Computed values

Co-Pd compound Co<sub>3</sub>Pd (Imm2, No. 44), (100) surface, 5.1 Å slab by DFT-PBEsol → net spin moment 1.45 μ_B/atom
Ga5AlN5P (R3), Sn substituting for Ga (site 2 of 3), 1 in 10 by DFT-PBEsol → a-axis lattice constant 5.718 Å, unit-cell parameter c 16.27 Å, doped-site bond distance d<sub>avg</sub>, averaged over the 4 nearest neighbours 2.225 Å, lattice volume change on a per-atom basis 3.190 %
platinum nickel silicide (PtNiSi<sub>2</sub>) (Pmn2<sub>1</sub>, No. 31), (100) surface, 8.8 Å slab by WC → E<sub>surf</sub> 1.98 J/m^2
C1 Hf5 N4 (R-3m, No. 166), V<sub>Hf</sub><sup>0</sup> (site 3 of 3), 30-atom host supercell, chemical potentials taken from the elemental phases by PET-OMat-S (machine-learned potential) → E<sub>f</sub> 2.03 eV